Simulation summary

Calculations on Al on Hf's site next to Nb on Hf's site in monoclinic HfO2 (space group P21/c) (charge +1, spin 1/2, about C1 symmetry, nucleus: Hf with 7 O at 2.03 to 2.32 Å, 2.32 Å from the atom with the most spin) with HSE06 (remark: a lower, rearranged state exists; the isotropic part lacks core polarization) yield a ¹⁷⁷Hf A-tensor eigenvalue of smallest magnitude of -12.9 MHz, a principal component of A(¹⁷⁷Hf) with the second-largest magnitude of -13.4 MHz and a ¹⁷⁷Hf principal hyperfine coupling constant (largest in magnitude) of -15.4 MHz.